Computed values

AuInSSe (space group R3m) | PBEsol (remark: doubtful: it includes the strain energy of another functional's geometry) | formation energy: -0.22 eV/atom
Fe2CoNi (space group Fm-3m), at 6 GPa | PBEsol | volume: 10.8 Å³/atom